Calculated properties

Compound & Symmetry & Functional & Result \\
\hline
Sc6Pb5 & #72 & DFT-r2SCAN & first-neighbor distance r(Sc–Pb) 2.87 angstrom \\
Zr6CoGa2H10 & #190 & DFT-r2SCAN & first-neighbor distance r(Co–H) 1.67 angstrom; first-neighbor distance r(Zr–H) 2.05 angstrom; Ga–Ga nearest-neighbor distance 2.82 angstrom \\
Li2GaAlO4 & Pmn21 & DFT-r2SCAN & first-neighbor distance r(Al–O) 1.77 angstrom; first-neighbor distance r(Ga–O) 1.85 angstrom; first-neighbor distance r(Li–O) 1.95 angstrom \\
Pd6AuZn5 & #71 & DFT-r2SCAN & first-neighbor distance r(Pd–Zn) 2.57 angstrom; first-neighbor distance r(Pd–Au) 2.77 angstrom \\
Ba12CaAu6 & #204 & DFT-r2SCAN & Au–Au nearest-neighbor distance 2.96 angstrom; first-neighbor distance r(Ba–Au) 3.24 angstrom; first-neighbor distance r(Ba–Ca) 4.40 angstrom \\
SrMg3Rh & #11 & DFT-r2SCAN & first-neighbor distance r(Mg–Rh) 2.61 angstrom; first-neighbor distance r(Sr–Rh) 3.08 angstrom \\
FeSe2O5 & #60 & r2SCAN+U & first-neighbor distance r(Se–O) 1.67 angstrom; first-neighbor distance r(Fe–O) 2.12 angstrom \\
HoAcO3 & #62 & DFT-r2SCAN & first-neighbor distance r(Ho–O) 2.24 angstrom; first-neighbor distance r(Ac–O) 2.48 angstrom \\
Pd5PtCu6 & #65 & DFT-r2SCAN & first-neighbor distance r(Pd–Cu) 2.58 angstrom; first-neighbor distance r(Pt–Cu) 2.58 angstrom \\
ScNi6Si6 & #191 & DFT-r2SCAN & Si–Si nearest-neighbor distance 2.33 angstrom; first-neighbor distance r(Ni–Si) 2.36 angstrom; first-neighbor distance r(Sc–Si) 2.60 angstrom \\
ordered CaPd2Sb1.5As0.5 & #115 & DFT-r2SCAN & first-neighbor distance r(Pd–Sb) 2.58 angstrom; first-neighbor distance r(Pd–As) 2.62 angstrom; first-neighbor distance r(Ca–Sb) 3.42 angstrom \\
CeIn3S6 & P21/m & DFT-r2SCAN & first-neighbor distance r(In–S) 2.54 angstrom; first-neighbor distance r(Ce–S) 2.84 angstrom \\
Na5AgBr6 & #12 & r2SCAN+rVV10 & first-neighbor distance r(Ag–Br) 2.90 angstrom; first-neighbor distance r(Na–Br) 2.93 angstrom \\
BaMg2InGa & #107 & DFT-r2SCAN & first-neighbor distance r(In–Ga) 2.74 angstrom; first-neighbor distance r(Mg–Ga) 2.84 angstrom; first-neighbor distance r(Ba–In) 3.66 angstrom \\
Cu3Mn2F12·12H2O & P-1 & r2SCAN+U & first-neighbor distance r(O–H) 0.98 angstrom; first-neighbor distance r(H–F) 1.51 angstrom; first-neighbor distance r(Mn–F) 1.82 angstrom; first-neighbor distance r(Cu–O) 1.94 angstrom \\
Sr2Pd3Cu & #194 & DFT-r2SCAN & first-neighbor distance r(Pd–Cu) 2.71 angstrom; first-neighbor distance r(Sr–Pd) 3.19 angstrom \\
Rb2YOsO6 & #225 & DFT-r2SCAN & first-neighbor distance r(Os–O) 1.89 angstrom; first-neighbor distance r(Y–O) 2.27 angstrom; first-neighbor distance r(Rb–O) 2.95 angstrom \\
TiPdPt2 & #123 & DFT-r2SCAN & first-neighbor distance r(Pd–Pt) 2.76 angstrom; first-neighbor distance r(Ti–Pt) 2.76 angstrom \\
Ba2Sr3Al5Ge & #187 & DFT-r2SCAN & Al–Al nearest-neighbor distance 2.68 angstrom; first-neighbor distance r(Sr–Al) 3.38 angstrom; first-neighbor distance r(Sr–Ge) 3.38 angstrom; first-neighbor distance r(Ba–Al) 3.62 angstrom \\
Sc2SnO2 & #139 & DFT-r2SCAN & first-neighbor distance r(Sc–O) 2.06 angstrom; first-neighbor distance r(Sc–Sn) 3.43 angstrom \\
Y2PdPt9 & P4/mmm & DFT-r2SCAN & first-neighbor distance r(Pd–Pt) 2.79 angstrom; Pt–Pt nearest-neighbor distance 2.79 angstrom; first-neighbor distance r(Y–Pt) 2.86 angstrom \\
AgVBr6 & #148 & r2SCAN+rVV10 & first-neighbor distance r(V–Br) 2.44 angstrom; first-neighbor distance r(Ag–Br) 2.78 angstrom \\
ScNi2Sb & #194 & DFT-r2SCAN & first-neighbor distance r(Ni–Sb) 2.54 angstrom; first-neighbor distance r(Sc–Ni) 2.75 angstrom \\
MgPtIn2 & Cmcm & DFT-r2SCAN & first-neighbor distance r(Pt–In) 2.76 angstrom; first-neighbor distance r(Mg–Pt) 2.80 angstrom \\